| Formula | Symmetry | System | Functional | Heat of formation [eV per atom] |
|---|---|---|---|---|
| PdPtSi | P4/nmm | no spin | r2SCAN meta-GGA | -0.66 |